First-principles data

According to RPBE//r2SCAN+rVV10, the reaction C3H9Si* → CH3* + C2H6Si* at a full inhibitor layer of chlorotrimethylsilane (bound by SiMe3Cl → SiC3H9* + Cl*; 2.0 per nm²) on bare W(110) (1.48 nm² cell) (remark: r2SCAN+rVV10 missed its lab check on layers' densities and losses; the products may lie far above their lowest places) has a ΔE_rxn to the adsorbed products of 0.54 eV.

At the optB88-vdW//r2SCAN+rVV10 level, bis(ethylcyclopentadienyl)ruthenium adsorbed on a full inhibitor layer of 1-octanethiol (bound by OctSH → C8H17S* + ½ H2; 5.7 per nm²) on bare Ru(0001) (1.57 nm² cell) (remark: not checked against measurements) shows an adsorption energy for molecular (undissociated) adsorption, negative if favourable of -0.61 eV.

According to optB88-vdW//r2SCAN+rVV10, the reaction O-[C4H12NSi]* + MoCl5 → O-MoCl4* + [C4H12NSi]Cl at a full inhibitor layer of bis(dimethylamino)dimethylsilane (bound by SiMe2(NMe2)2 + H* → SiC4H12N* + C2H7N; 1.7 per nm²), less one molecule per cell, on amorphous HfO2 with 6.7 OH per nm² (1.19 nm² cell) (remark: not checked against measurements; its electronic state is in doubt; one patch of a glass that a learned potential made) has a barrier height measured from the adsorbed state of 0.83 eV.

At the optB88-vdW//r2SCAN+rVV10 level, the reaction [C5H4N]* + Ru(PhEt)(Et-chd) → [C5H4N]Ru(PhEt)* + Et-chd (Ru(PhEt)(Et-chd) = (1-ethyl-1,4-cyclohexadiene)(ethylbenzene)ruthenium) at a full inhibitor layer of pyridine (bound by pyridine → C5H4N* + ½ H2; 4.7 per nm²), less one molecule per cell, on clean copper (111) surface (slab cell with a surface area of 1.48 nm²) (remark: not checked against measurements) shows an overall reaction energy, separated reactants to separated products of 0.19 eV.

According to optB88-vdW//r2SCAN+rVV10, the reaction [C4H9S]* + CCTBA → [C4H9S]Co2(CO)5(C6H10)* + CO (CCTBA = dicobalt hexacarbonyl tert-butylacetylene) at a full inhibitor layer of butanethiol (bound by BuSH → C4H9S* + ½ H2; 5.6 per nm²) on clean (100) surface of TiN (slab cell with a surface area of 1.78 nm²) (remark: not checked against measurements; from a constrained structure, not a true saddle; the reference layer relaxed to a lower form) has a transition-state energy referenced to the reactants at infinite separation of 5.51 eV.

According to HSE06-D3(BJ)//r2SCAN+rVV10, the reaction [C4H12NSi]* + Mo(MeCp)(CO)2(NO) → [C4H12NSi]Mo(MeCp)(CO)(NO)* + CO (Mo(MeCp)(CO)2(NO) = dicarbonyl(methylcyclopentadienyl)(nitrosyl)molybdenum) at a full inhibitor layer of bis(dimethylamino)dimethylsilane (bound by SiMe2(NMe2)2 + H* → SiC4H12N* + C2H7N; 2.1 per nm²) on amorphous SiO₂ with 4.1 OH/nm² (slab cell with a surface area of 1.45 nm²) (remark: not checked against measurements; an unconfirmed saddle; one patch of a glass that a learned potential made; the slab has a lower form) has a transition-state energy referenced to the reactants at infinite separation of 1.21 eV and a barrier height measured from the adsorbed state of 2.03 eV.